Calculations on Sc3CrPd12 [P4/mmm] with r2SCAN yield a volume of 15.5 Å^3/atom.
With r2SCAN, we obtain for monoclinic Li3Cr2HfS6 [C2/m, #12] a Cr 3d electron count per atom (filled states) of 4.7, a band center ε_3d − E_F of occupied Cr states of -3.14 eV, a Hf 5d electron count per atom (filled states) of 2.6, a S 3p electron count per atom (filled states) of 4.9 and a band center ε_3p − E_F of occupied S states of -4.35 eV.